Calculated properties

Calculations on wurtzite AlN with 4.17% Zn and 4.17% Ge on the cation sublattice (stress-free, one quasi-random Al44Zn2Ge2N48 cell) with r2SCAN+rVV10 yield a volume per cation of 20.91 Å3, an axial ratio c/a of 1.606 and an average internal parameter u of 0.3809.

Calculations on a free pair of neutral cobalt and krypton atoms (lowest electronic state found, relative to the separate atoms) with scalar-relativistic MP2 (remark: not checked against measurements; less sure, as one determinant describes the pair poorly) yield a V(r = 1.5 Å) of 11.21 eV, a V(r = 1.8 Å) of 3.350 eV and a V(r = 2.2 Å) of 0.581 eV.

With PBEsol + non-self-consistent spin-orbit coupling on rescaled r2SCAN geometries, we obtain for a suspended (111)-oriented film, 1.12 nm in thickness, of AlRu (Pm-3m, no. 221) (13 atomic layers, both faces Al-terminated, 300 K, current along [10-1]) (remark: not checked against measurements) a width-normalized ballistic conductance of 10.7 G₀/nm, a ballistic conductance per unit area of 0.740 ×10¹⁵ S/m², a ballistic conductance per area normalized to the bulk value of 0.554 and a σ/σ<sub>bulk</sub> (same constant τ) of 0.220.

Calculations on the band of the bend of SiH bonded to three Si (2 modes per cell) at the reacting site before the step SbH3(g) → SbH2* + H* (at two bonded surface atoms (bare Si and bare Si)) on H-terminated Si(110) (apart from the reaction site) (1.3 nm² cell) with DFT (PBEsol) (remark: not checked against measurements; rough, from few k-points) yield an IR intensity per cell summed over both in-plane directions of 550 km/mol.

With HSE06 on r2SCAN geometries, we obtain for a Ga atom (bonded to 5 O; 3.33 Å from the defect) at an O vacancy (charge +2; the missing O was bonded to 1 Ga and 2 Zn; nearest metals Ga at 2.3 Å, Zn at 2.9 Å, Ga at 2.9 Å, Zn at 2.9 Å and Ga at 3.3 Å) in amorphous Ga-Zn mixed oxide with a molar Ga-to-Zn ratio of 5:1 (remark: such values missed their lab check; a learned potential made the glass) a ⁷¹Ga quadrupolar coupling constant C_Q of 14.9 MHz.

With optB88-vdW//rev-vdW-DF2, we obtain for atomic H adsorbed on Al/Ni-terminated NiAl(110) precovered with 4.3 CN per nm² (0.94 nm² cell) (remark: the same calculation in rev-vdW-DF2 missed its lab check on clean surfaces; the search may have missed a lower arrangement of the layer) a H<sub>2</sub>(g)-referenced formation energy of -0.21 eV and an adsorption energy penalty vs. the clean surface (positive = weaker binding) of 0.04 eV.

With DFT (PBEsol), we obtain for the Cl_O substitutional defect in the TaC(001)/m-HfO<sub>2</sub>(001)/TaC(001) heterostructure (2.3 Å from the electrode's outer plane at interface 1, at a site bonded to 2 Hf + 1 Ta, 7.5×10¹³ per cm²) (remark: one site in one model; another form of the defect shifts it differently; includes a wider rearrangement of the stack; only its sign was checked against measurements) an electron Schottky barrier shift (positive if the effective work function rises) of 0.35 eV.

With LAK on r2SCAN geometries, we obtain for a metal with a share of the trapped electrons at interstitial H (charge -1; with two electrons trapped on metals) in amorphous InGaZnO_x (In/Ga/Zn molar ratio 4/2/3) (remark: such values missed their lab check, which had only other elements; a learned potential made the glass; most sites may ionize in a larger cell; some sites include a lasting rearrangement of the glass; most sites are probably less stable than at charge +1) a site-averaged magnitude of C_Q for ¹¹⁵In coordinated to 5 O (5 sites) of 148 MHz.